Calculated properties

orthorhombic Ni2TaTe2 (Pnma), (001)-oriented surface, spin polarization neglected
functional: r²SCAN+rVV10
surface energy per unit area: 0.19 J m⁻²

orthorhombic Sc2Co2O3Se2 (Immm), (013)-oriented surface
functional: DFT (r2SCAN)
surface energy per unit area: 0.66 J m⁻²

monoclinic Ir2Y2Si (C2/c), (101)-oriented surface
functional: DFT (r2SCAN)
surface energy per unit area: 1.43 J m⁻²

CoAs (P63/mmc), (10-11) surface
functional: r²SCAN+rVV10
surface energy per unit area: 1.48 J m⁻²

tetragonal PdNbTi2 (P4/mmm), (110)-oriented surface
functional: DFT (r2SCAN)
surface energy per unit area: 2.11 J m⁻²

ZrCl4 (P2/c), (021) surface
functional: r²SCAN+rVV10
surface energy per unit area: 0.19 J m⁻²

rhombohedral BiTlSe2 (R-3m), (10-14)-oriented surface
functional: r²SCAN+rVV10
surface energy per unit area: 0.38 J m⁻²

hexagonal ZnEuSi (P6_3/mmc), (10-13)-oriented surface
functional: DFT (r2SCAN)
surface energy per unit area: 1.11 J m⁻²

orthorhombic Ni2GeP (Pbcm), (021)-oriented surface, spin polarization neglected
functional: DFT (r2SCAN)
surface energy per unit area: 1.30 J m⁻²

orthorhombic ZrKS2F (Pnma), (100)-oriented surface
functional: r²SCAN+rVV10
surface energy per unit area: 0.25 J m⁻²

realgar (As4S4) (P21/c), (10-1) surface
functional: r²SCAN+rVV10
surface energy per unit area: 0.18 J m⁻²

tetragonal Na3PS4, (100)-oriented surface
functional: DFT (r2SCAN)
surface energy per unit area: 0.32 J m⁻²

orthorhombic Al3Ti10Sb3 (Fmm2), (100)-oriented surface
functional: DFT (r2SCAN)
surface energy per unit area: 1.71 J m⁻²

rhombohedral Ga4CdSb4Se (R3m), (11-20)-oriented surface
functional: r²SCAN+rVV10
surface energy per unit area: 0.64 J m⁻²

monoclinic PtGd2Ge2 (C2/m), (20-1)-oriented surface
functional: DFT (r2SCAN)
surface energy per unit area: 0.92 J m⁻²

monoclinic In2Te2Se (Cc), (010)-oriented surface
functional: r²SCAN+rVV10
surface energy per unit area: 0.41 J m⁻²